First-principles data

RPBE predicts that a near-interface Ga-O bond (regular, non-defective) in the Al2O3/GaN(0001) stack (0.1 Å into the amorphous Al2O3 from interface 1, the Ga face, (0001), of GaN against Al2O3, total charge 0, reaction: among the atoms of Ga-O + HF, a step that breaks Ga-O, Al-F, O-H and Al-F and forms Ga-F, O-H, O-Al and O-Al) (remark: one path at one site in one model; not checked against measurements) has a ΔEIS vs. neutral site + HF(g) of -0.12 eV and a final-state energy relative to the isolated neutral site and gas-phase HF of 1.30 eV.